Simulation summary

| formula | space group | case | method | remark | surface energy γ [J/m^2] |
|---|---|---|---|---|---|
| NaBi3O4Br2 | Amm2 | (113) facet | r²SCAN | - | 0.49 |
| Si2H2S3 | P-42_1c | (103) facet | r2SCAN+rVV10 | - | 0.16 |
| Cu7V6O19 | P-1 | (01-1) facet | r2SCAN+U+rVV10 | - | 0.73 |
| Zr4IrCu | I422 | (332) surface | r²SCAN | - | 1.86 |
| BaNiSi2 | Pmmn | (001) surface, no spin | r²SCAN | - | 0.60 |
| Ti3Nb2Mo | P2_1/m | (010) facet | r²SCAN | - | 2.17 |
| Hf3Cu4 | I4/mmm | (107) facet | r²SCAN | - | 2.02 |
| La2InO2 | I4/mmm | (001) facet | r²SCAN | may be polar | 0.92 |
| Cu3InO6 | R-3 | (10-10) surface | r²SCAN | - | 0.47 |
| Mg3ZnS4 | Pmn2_1 | (110) facet | r²SCAN | - | 0.59 |
| Pd5Al2Si | Pbam | (121) surface | r²SCAN | - | 1.58 |
| MgZn3Se4 | I-42m | (001) facet | r²SCAN | - | 0.57 |